Calculated properties

Calculations on In<sub>2</sub>AuAg<sub>5</sub> in C222 with DFT (r2SCAN) yield a density of states N(E) averaged over approximately E<sub>F</sub> ± 0.4 eV of 0.273 states/eV per atom.
Calculations on a Sr<sub>La</sub> center (4-fold site) in La<sub>3</sub>Si<sub>2</sub> in P4/mbm (substituted fraction x = 1/18) with DFT (PBE) yield a density of states N(E) averaged over approximately E<sub>F</sub> ± 0.4 eV of 0.979 states/eV per atom.
With DFT (r2SCAN), we obtain for a Fe<sub>Mo</sub> center (next to 6 Si and 6 Ti) in Mo<sub>4</sub>Ti<sub>3</sub>ZrSi<sub>8</sub> in C2 (substituted fraction x = 1/8) a density of states N(E) averaged over approximately E<sub>F</sub> ± 0.4 eV of 0.612 states/eV per atom.
With r2SCAN+rVV10, we obtain for NbGe2 in P6222 a density of states N(E) averaged over approximately E<sub>F</sub> ± 0.4 eV of 0.336 states/eV per atom.